Q: What does PBE give for MnSiCO in Cm?
A: The E_form is -0.85 eV per atom.

Q: What does LDA give for Ba2ZrS4 in I4/mmm (+1% (001) biaxial strain, out-of-plane dimension fixed)?
A: The strain energy is 2.788 meV/atom and the mean in-plane stress σ∥ (positive = tensile) is 1.628 GPa.

Q: What does PET-OMat-S (machine-learned potential) give for ordered Cd0.6Mg0.4S0.8Se0.2 in R3m?
A: The Hill shear modulus is 17.73 GPa, the Young's modulus (Voigt–Reuss–Hill average) is 47.74 GPa, the elastic constant C11 is 80.50 GPa, the elastic constant C12 is 40.02 GPa, the elastic constant C13 is 34.51 GPa and the elastic constant C33 is 87.07 GPa.

Task: estimate the PBE result for SnCd2Se2Te in P-3m1.
Answer: volume 27.0 A^3/atom